At the PBE+D3(BJ) level, 2H-tin disulfide (+0.5% axial strain in the [1-100] direction) shows an energy relative to the unstrained structure of 0.183 meV/atom and a uniaxial stress (tension positive) of 0.566 GPa.